Calculated properties

| Crystal | System | Theory | Remark | Result |
|---|---|---|---|---|
| one additional O atom incorporated in an amorphous Ta75Si25 matrix | in one cell, at the highest saddle of the easiest endless path, with nearby atoms Ta 1.99, Ta 2.03, Ta 2.04, Ta 2.07 Å away | DFT (r2SCAN) | a learned potential made the glass | Bader charge of O -1.34 e; rough partial volume of O 8.9 Å³; largest displacement of a host atom (one of Ta) 0.38 Å |
| germanium | (N_{Ge}–H_{i}) defect complex, at the measured lattice, charge 0, atom: N with 1 H at 1.06 Å and 3 Ge at 2.08 Å, part of the defect | HSE06 ΔSCF on r²SCAN geometries | such values missed their lab check; one k-point can split like atoms by about 0.3 eV | core-level N 1s binding-energy shift (relative to N on Ge's site at charge -1) 1.29 eV |